Calculated properties

[HSE06 hybrid DFT] hexagonal MoSi2, interstitial Pd (remark: this charge state isn't settled): distance from the Pd atom to its nearest neighbour, Si (charge 0) = 2.14 Å, distance from the Pd atom to its nearest neighbour, Si (charge -2) = 2.14 Å